First-principles data

According to PBEsol, orthorhombic ZrTiSi$_2$ (Pmc2$_1$) (uniaxially strained by +0.5% along [001]) has a longest Si bond length in the first coordination shell of 2.862 Å and a mean lateral strain ε$_{lat}$ of -0.138 %.
At the r2SCAN level, orthorhombic Ta$_3$TiSi$_8$ (C222) (uniaxially strained by -1.2% along [010]) shows a longest Si bond length in the first coordination shell of 3.222 Å and a mean lateral strain ε$_{lat}$ of 0.447 %.
At the PBEsol level, orthorhombic ZrTiSi$_4$ (Amm2) shows a longest Si bond length in the first coordination shell of 3.076 Å.
According to PBEsol, orthorhombic RuCo$_2$PdSi$_8$ (Pmmm) has a longest Si bond length in the first coordination shell of 2.695 Å.
At the PBEsol level, ZnSiO3 (Ibam) (-0.75% uniaxial strain along [100]) shows a longest Si bond length in the first coordination shell of 1.631 Å and a mean lateral strain ε$_{lat}$ of 0.299 %.
At the PBEsol level, triclinic SiO$_2$ (P1) (+0.5% isotropic strain within the (001) plane) shows a longest Si bond length in the first coordination shell of 1.653 Å and a relative change in the (001) interplanar spacing of -0.537 %.
At the PBEsol level, monoclinic WMoSi$_4$ (P2) (uniaxially strained by +3% along [100]) shows a longest Si bond length in the first coordination shell of 2.728 Å and a mean lateral strain ε$_{lat}$ of -0.537 %.
At the PBE level, SiGe (P2/c) (+4.5% biaxial strain in the (001) plane) shows a longest Si bond length in the first coordination shell of 2.897 Å and a relative change in the (001) interplanar spacing of -2.233 %.
According to PBE, HfTi3Si4 (Pm) (-1.5% biaxial strain in the (001) plane) has a longest Si bond length in the first coordination shell of 2.861 Å and a relative change in the (001) interplanar spacing of 1.339 %.
According to PBEsol, Ti4GeSi7 (C2) (-2.4% uniaxial strain along [010]) has a longest Si bond length in the first coordination shell of 3.189 Å and a mean lateral strain ε$_{lat}$ of 0.165 %.
According to PBE, monoclinic Hf$_2$ZrSiO$_8$ (Cm) (7.5 GPa) has a longest Si bond length in the first coordination shell of 1.871 Å and a change in cell volume of -9.358 %.
At the PBEsol level, orthorhombic Pd$_2$GeSi (Pmn2$_1$) shows a longest Si bond length in the first coordination shell of 2.859 Å.
At the PBE level, CeAu4Si2 (Cmmm) (-1.5% biaxial strain in the (100) plane) shows a longest Si bond length in the first coordination shell of 2.535 Å and a relative change in the (100) interplanar spacing of 1.594 %.
According to PBEsol, monoclinic Ge$_3$Si$_3$N$_8$ (C2) (-3% isotropic strain within the (001) plane) has a longest Si bond length in the first coordination shell of 1.742 Å and a relative change in the (001) interplanar spacing of 1.785 %.
According to PBEsol, W10GeSi5 (Fmm2) (+1.2% uniaxial strain along [010]) has a longest Si bond length in the first coordination shell of 2.832 Å and a mean lateral strain ε$_{lat}$ of -0.337 %.
According to PBE, orthorhombic W$_2$MoSi$_6$ (Fmmm) (uniaxially strained by +0.8% along [010]) has a longest Si bond length in the first coordination shell of 2.657 Å and a mean lateral strain ε$_{lat}$ of -0.136 %.
According to PBE, monoclinic GeSi$_2$N$_4$ (Pm) (uniaxially strained by -2% along [001]) has a longest Si bond length in the first coordination shell of 1.781 Å and a mean lateral strain ε$_{lat}$ of 0.554 %.
At the PBE level, ScInSi2O7 (C2) (+1% uniaxial strain along [010]) shows a longest Si bond length in the first coordination shell of 1.655 Å and a mean lateral strain ε$_{lat}$ of -0.318 %.
At the PBEsol level, monoclinic HfTiGe$_2$Si$_2$ (C2) (-1.2% isotropic strain within the (001) plane) shows a longest Si bond length in the first coordination shell of 3.305 Å and a relative change in the (001) interplanar spacing of 0.379 %.
At the PBE level, monoclinic Si$_2$GeO$_6$ (C2) (+3% isotropic strain within the (001) plane) shows a longest Si bond length in the first coordination shell of 1.637 Å and a relative change in the (001) interplanar spacing of -1.161 %.
At the r2SCAN level, monoclinic Pt$_2$Ni$_2$SiGe$_3$ (Pm) (+3% isotropic strain within the (010) plane) shows a longest Si bond length in the first coordination shell of 2.893 Å and a relative change in the (010) interplanar spacing of -3.433 %.
According to PBE, CrB-type YSi (Cmcm) has a longest Si bond length in the first coordination shell of 2.503 Å.
According to PBEsol, monoclinic GeSi$_3$O$_8$ (C2/m) (+0.75% isotropic strain within the (100) plane) has a longest Si bond length in the first coordination shell of 1.846 Å and a relative change in the (100) interplanar spacing of -0.712 %.
At the PBEsol level, SnSi5C2Ge4 (Pm) (-1% biaxial strain in the (001) plane) shows a longest Si bond length in the first coordination shell of 2.501 Å and a relative change in the (001) interplanar spacing of 0.754 %.
According to PBE, monoclinic IrPtGeSi (Pm) (+1.2% isotropic strain within the (001) plane) has a longest Si bond length in the first coordination shell of 2.946 Å and a relative change in the (001) interplanar spacing of -1.163 %.
According to PBEsol, monoclinic GeSiN$_2$O (Cm) (uniaxially strained by +2.4% along [001]) has a longest Si bond length in the first coordination shell of 1.747 Å and a mean lateral strain ε$_{lat}$ of -0.275 %.
At the PBEsol level, monoclinic Ge$_3$Si$_5$ (Cm) (uniaxially strained by +1.5% along [100]) shows a longest Si bond length in the first coordination shell of 2.422 Å and a mean lateral strain ε$_{lat}$ of -0.265 %.
At the PBEsol level, NbWMoSi6 (Fmm2) (-0.8% biaxial strain in the (001) plane) shows a longest Si bond length in the first coordination shell of 2.650 Å and a relative change in the (001) interplanar spacing of 0.257 %.
According to PBEsol, orthorhombic Sn$_2$Si$_3$ (Imm2) (+0.5% isotropic strain within the (100) plane) has a longest Si bond length in the first coordination shell of 2.608 Å and a relative change in the (100) interplanar spacing of -0.319 %.
At the r2SCAN level, VTiSi2 (Cmmm) (+1.5% uniaxial strain along [001]) shows a longest Si bond length in the first coordination shell of 2.877 Å and a mean lateral strain ε$_{lat}$ of -0.571 %.
At the PBEsol level, PtCoNi2Si4 (Pm) (-0.8% uniaxial strain along [010]) shows a longest Si bond length in the first coordination shell of 2.585 Å and a mean lateral strain ε$_{lat}$ of 0.339 %.
At the PBE level, Ti2IrNiSi2 (P21/m) (+1.5% uniaxial strain along [001]) shows a longest Si bond length in the first coordination shell of 2.700 Å and a mean lateral strain ε$_{lat}$ of -0.485 %.